DFT results

1. tetragonal AgRbF4 [I4/mcm, No. 140]: r²SCAN electron self-trapping energy 1.11 eV, electron polaron level below the CBM 2.23 eV